First-principles data

Crystal	System	Functional	Remark	Isotropic ⁷³Ge hyperfine constant [MHz]	⁷³Ge axial hyperfine parameter b (defined by A∥ = a + 2b) [MHz]
Ge-I	hydrogen-silicon pair (H_i–Si_Ge), at the measured lattice, charge 0, spin 1/2, about C3v symmetry, nucleus: Ge with 1 H at 1.74 Å and 3 Ge at 2.41 to 2.42 Å, with the most spin	PBEsol on HSE06 geometries	this charge is never the stable one; probably depends on the cell's size; the isotropic part lacks core polarization	-31.0	-4.24